First-principles data

crystal	space group	case	functional	calculated energy separation between the highest filled and lowest empty states [eV]
cubic CdPo	F-43m, #216	Li incorporated on the Cd sublattice, 1/16 substitution	OFR2	0.000
rhombohedral CdSn3Se4	R-3m, #166	neutral Sn-on-Se antisite (next to 6 Sn), cell size N_atoms = 32	HISS	0.000